[GGA-PBEsol] InGaSbBi (R3m) (remark: doubtful): formation energy = 0.0 eV/atom
[PBE+D3(BJ)] Nb2S3Se (P3m1, #156): formation energy = -1.1 eV/atom
[LDA] MoTa3O6 (R3, #146) (remark: doubtful: it includes the strain energy of another functional's geometry): formation energy = -2.5 eV/atom
[PET-OMAD-S (machine-learned potential)] BiIn2 (P6/mmm, #191): formation energy = 0.0 eV/atom
[GGA-PBEsol] Si5Ge2Sn3 (R3m): formation energy = 0.1 eV/atom
[MACE-MPA-0 (machine-learned potential)] KCsI2 (P-3m1, #164): formation energy = -1.6 eV/atom
[GGA-PBEsol] NiFe (R-3m): formation energy = 0.0 eV/atom
[GGA-PBEsol] Li2H2OS (Pm, #6): formation energy = -1.1 eV/atom